Simulation summary

With rMS-RPBEl, we obtain for CoNiSi₂ (space group P4mm) a density of states within about 0.2 eV of the Fermi level of 0.498 states/eV per atom and a mean Fermi velocity of 3.245 10⁵ m/s.
Calculations on CaPt₂ScTi (space group I4̄m2) with r2SCAN yield a density of states within about 0.2 eV of the Fermi level of 0.814 states/eV per atom, a Drude plasma energy (mean over directions) of 2.970 eV, a Drude plasma energy (in the basal plane) of 2.986 eV, a Drude plasma energy (along c) of 2.938 eV, a resistivity times mean free path, ρλ (mean over directions) of 16.75 10⁻¹⁶ Ω m² and a resistivity times mean free path, ρλ (in the basal plane) of 16.93 10⁻¹⁶ Ω m².
With PBEsol, we obtain for Ge₂Pb₃Si (space group P3m1) a density of states within about 0.2 eV of the Fermi level of 0.139 states/eV per atom, a shear modulus (Hill average) of 21.51 GPa, a Young's modulus (Hill average) of 55.37 GPa, an elastic constant C11 of 75.85 GPa, an elastic constant C12 of 30.35 GPa and an elastic constant C13 of 24.28 GPa.
Calculations on MgScRh (space group P-62m) with PBEsol yield a density of states within about 0.2 eV of the Fermi level of 0.628 states/eV per atom.
Calculations on Ag₂InSb (space group Pmmm) with PBEsol yield a density of states within about 0.2 eV of the Fermi level of 0.355 states/eV per atom.
With LDA, we obtain for AlCaIr₂Ta (space group I4̄m2) a density of states within about 0.2 eV of the Fermi level of 0.666 states/eV per atom.
With LDA, we obtain for Au2Ga2Sn (space group P-3m1) a density of states within about 0.2 eV of the Fermi level of 0.399 states/eV per atom.
Calculations on SnGeP2 (space group I-42d) with r2SCAN+SOC yield a density of states within about 0.2 eV of the Fermi level of 0.228 states/eV per atom.